Simulation summary

sublimation 1/2 Al2(C5H9O2)2(C4H9)4(s) → AlC13H27O2(g) (C5H9O2 has SMILES [O-]CC1CCCO1, C4H9 has SMILES [CH2-]C(C)C), molecular crystal, space group P-1, 1 formula unit per primitive cell | rev-vdW-DF2 (remark: this method missed its lab check on differences between like compounds; this functional's sublimation energies depend on the pseudopotentials) | sublimation energy at 0 K without ZPE 173.6 kJ mol⁻¹ | subl. enthalpy (298 K, ΔE_static − 2RT approximation) 168.6 kJ mol⁻¹